Computed values

According to r2SCAN+U (U by linear response), F4 Li1 N2 V1 (space group I4̄) (element: V) has a band gap by r2SCAN with its own U alone of 3.98 eV.